First-principles data

- LuYN₂ (P3̄m1), -1.2% biaxial strain in the (0001) plane: PET-MAD-S 1.6 (machine-learned potential) strain energy per atom 4.716 meV atom⁻¹, avg. in-plane stress (+ = tension) -4.604 GPa
- ZrFe₄Hf (F4̄3m), +1% uniaxial strain along [001]: PBEsol strain energy per atom 0.670 meV atom⁻¹, longitudinal stress in uniaxial tension (+) or compression (−) 1.634 GPa
- SiGe₄ (R3̄m), +1% biaxial strain in the (11-20) plane: MACE-MPA-0 (machine-learned potential) strain energy per atom 2.231 meV atom⁻¹, avg. in-plane stress (+ = tension) 1.551 GPa
- InNi₂PdSb (P3m1), +2% biaxial strain in the (0001) plane: MACE-MPA-0 (machine-learned potential) strain energy per atom 9.723 meV atom⁻¹, avg. in-plane stress (+ = tension) 4.463 GPa
- HfBa₂OS₃ (Immm), +0.5% biaxial strain in the (001) plane: SevenNet-0 (machine-learned potential) strain energy per atom 0.657 meV atom⁻¹, avg. in-plane stress (+ = tension) 0.851 GPa
- CuSr₂O₂I (R3̄m), -1.6% biaxial strain in the (0001) plane: WC strain energy per atom 3.917 meV atom⁻¹, avg. in-plane stress (+ = tension) -1.718 GPa
- TeAs2 (P-3m1), +0.75% uniaxial strain along [1-100]: SCAN+rVV10 strain energy per atom 0.307 meV atom⁻¹, longitudinal stress in uniaxial tension (+) or compression (−) 0.563 GPa
- InAlFe₃Si₃ (P1̄), +2% biaxial strain in the (001) plane: MACE-MPA-0 (machine-learned potential) strain energy per atom 8.584 meV atom⁻¹, avg. in-plane stress (+ = tension) 5.109 GPa
- AlIrTiCa (P4/nmm), -1% biaxial strain in the (110) plane: SCAN+rVV10 strain energy per atom 2.700 meV atom⁻¹, avg. in-plane stress (+ = tension) -2.383 GPa
- MoTa₆ (I4/mmm), -3% biaxial strain in the (110) plane: EAM (force field) strain energy per atom 34.42 meV atom⁻¹, avg. in-plane stress (+ = tension) -10.97 GPa
- CuPdV₂ (P4/mmm), +4.5% shear strain between [001] and [110]: PET-OMat-S (machine-learned potential) strain energy per atom 8.892 meV atom⁻¹, σ_shear 4.731 GPa
- scandium tantalate (ScTaO₄) (Cmmm), +2% uniaxial strain along [010]: rSCAN strain energy per atom 3.767 meV atom⁻¹, longitudinal stress in uniaxial tension (+) or compression (−) 5.409 GPa
- Bi₄Te₄SeS (P2/m), -1.5% uniaxial strain along [010]: rev-vdW-DF2 strain energy per atom 1.288 meV atom⁻¹, longitudinal stress in uniaxial tension (+) or compression (−) -0.840 GPa
- Ti₃Sr₂BaO₉ (P3̄m1), +0.8% biaxial strain in the (0001) plane: rigid-ion Morse (force field) strain energy per atom 1.876 meV atom⁻¹, avg. in-plane stress (+ = tension) 2.963 GPa
- GaIn₅N₅As (Cm), +2% biaxial strain in the (001) plane, other dimensions held: PET-MAD-S 1.6 (machine-learned potential) strain energy per atom 10.45 meV atom⁻¹, avg. in-plane stress (+ = tension) 4.857 GPa
- SnPb₇S₆Se₂ (P2/m), +1.5% biaxial strain in the (100) plane: PBEsol strain energy per atom 3.301 meV atom⁻¹, avg. in-plane stress (+ = tension) 1.428 GPa